Computed values

According to RPBE//rev-vdW-DF2, the reaction iPr-dad* → CH3CH(CH3)NCHCHNC(CH3)CH3* + H* on Ni(111) (iPr-dad: 1,4-diisopropyl-1,4-diazabutadiene) (remark: not checked against measurements) has a reaction energy (each species adsorbed separately) of -0.19 eV.
At the GGA-PBEsol level, a 3-atom nickel cluster supported on β-Si$_{3}$N$_{4}$(10$\bar{1}$0) bearing 4.5 NH$_{2}$ and 4.5 NH per square nanometre (before reaction with the surface) (remark: the same calculation in r2SCAN+rVV10 missed its lab check; may include a change of the surface itself; an atom lies within the surface; the flat form isn't level) shows an energy of the heaped or upright form less the flat-lying form of 0.34 eV.
At the harmonic transition-state theory on optB88-vdW//rev-vdW-DF2 level, cyclo[CH$_{2}$CH$_{2}$CH$_{2}$CH$_{2}$CH$_{2}$CH$_{2}$CH$_{2}$CH]* + * → cyclo[CH$_{2}$CH$_{2}$CH$_{2}$CH$_{2}$CH$_{2}$CH$_{2}$CHCH]* + H* over Pt(111) (remark: the same calculation in rev-vdW-DF2 missed its lab check on barriers) shows a log10 of the forward rate constant in s⁻¹ (200 °C) of 7.0, a log10 of the forward rate constant in s⁻¹ (300 °C) of 8.1, a log10 of the forward rate constant in s⁻¹ (400 °C) of 8.9 and a log10 of the backward rate constant in s⁻¹ (300 °C, per site at unit coverages) of 4.5.
According to RPBE//rev-vdW-DF2, the reaction Hf(CH3)2Cp2* → Hf(CH2)(CH3)Cp2* + H* on Hf/N-terminated HfN(100) (remark: an adsorbed state has a lower form, perhaps behind a barrier; the barrier may be too low, as DFT didn't follow the whole path; the reactant is unbound in this method, so this means little) has an activation barrier from the adsorbed reactant of 1.36 eV.
According to transition-state theory on rev-vdW-DF2//r2SCAN+rVV10, the etch step *WO + *Cl → WOCl(g) (the W is an adatom, and takes Cl from the terrace) on (110) surface of tungsten carrying 0.9 Cl per nm² on the terrace (1.13 nm² surface cell) (remark: not checked against measurements; a higher saddle may lie on the way; the products lie above the transition state; the saddle may be that of another motion) has a log10 of the rate constant of crossing the barrier in s⁻¹ (25 °C) of 9.5, a log10 of the rate constant of crossing the barrier in s⁻¹ (250 °C) of 10.9 and a log10 of the rate constant of crossing the barrier in s⁻¹ (600 °C) of 11.7.
At the r²SCAN level, Nb on Si's site at the Si core of the Lomer edge dislocation in SiC (F-43m) (Burgers vector 1/2⟨110⟩, line along ⟨110⟩, glide plane (001), core structure: 5/7 ring, one defect per 12.3 Å of line) (remark: this method missed its lab check in Si; the crystal between the cell's cores is strongly sheared) shows a binding energy to the dislocation (positive if they attract, charge +1) of 1.51 eV.
At the HSE06 ΔSCF on r2SCAN+rVV10 geometries level, a Ga atom (bonded to 3 C, and to N of the surface) of intact adsorbed GaMe3 on (2×1)-reconstructed Si(100) surface with one Si–NH$_{2}$ and one Si–H per dimer, all Si–NH$_{2}$ on the same side of the row (θ = 0.85 nm⁻²) (remark: not checked against measurements) shows a core-level Ga 2p3/2 binding-energy shift (relative to Ga bonded to 3 C in gaseous GaMe3) of -2.93 eV.
According to HSE06 on r2SCAN geometries, a Zn atom (bonded to 5 O; to 4 O without the defect; 3.53 Å from the defect) at an O vacancy with one H 4.1 Å away (charge +1; as H on metal; the missing O was bonded to 2 Ga and 1 Zn; the metals nearest to the vacant site are Zn at 2.0 Å, Ga at 2.5 Å, Ga at 3.3 Å, In at 3.6 Å and In at 3.7 Å) in low-density a-InGaZnO$_{4}$ model with ρ = 4.75 g·cm⁻³ (remark: such values missed their lab check; a learned potential made the glass; includes a lasting rearrangement of the glass) has a quadrupole coupling C_Q of ⁶⁷Zn of 18.6 MHz.
According to PBEsol ΔSCF on r2SCAN+rVV10 geometries, an N atom (in NH2; bonded to 2 H, and to Ti of the surface; accepting an H bond from O) of the adsorbed product of the step NH3 → NH2* + H* (NH3 dissociates at a bond to H) on clean rutile TiO$_{2}$(110) surface (θ = 0.87 nm⁻²) (remark: the product may have lower forms) has a core-level N 1s binding energy (from the vacuum level of the adsorbate-free surface, calibrated to one measured line) of 403.54 eV.
At the r²SCAN level, an ordered alloy with Ga on 1 of 8 In sites in InP (F$\bar{4}$3m) (In$_{7}$GaP$_{8}$ (F$\bar{4}$3m), uncharged cell, stretched in the [111] direction with all other strains free to relax) shows a volume change (at 1% tensile strain) of 0.6 %, a volume change (at 2.5% tensile strain) of 1.4 %, a volume change (at 5% tensile strain) of 3.0 %, a volume change (at 7.5% tensile strain) of 4.6 %, a volume change (at 10% tensile strain) of 6.4 % and a volume change (at 12.5% tensile strain) of 8.4 %.
According to r²SCAN, Te on Sb's site at the Al core of the 30° Shockley partial in AlSb (F$\bar{4}$3m) (Burgers vector 1/6⟨112⟩, line along ⟨110⟩, glide plane (111), core structure: glide set, with its core atoms paired along the line, one defect per 17.5 Å of line) (remark: this method missed its lab check in Si; includes the potential of a charged line, which depends on the cell) has a binding energy to the dislocation (positive if they attract, Fermi level 0.14 eV above the valence band) of 0.34 eV and a binding energy to the dislocation (positive if they attract, Fermi level 1 eV above the valence band) of 0.34 eV.
According to DD-r2SCAN, the Nb$_\text{Hf}$–Si$_\text{Hf}$ center in monoclinic HfO$_{2}$ (P2$_{1}$/c) (net magnetization 1 μB (q = +2), 0 μB (q = +1)) (remark: the same atoms are lower as another defect; the host itself traps this carrier about as well) has a transition level above valence band (+2/+1) of 0.93 eV and a transition level below conduction band (+2/+1) of 5.65 eV.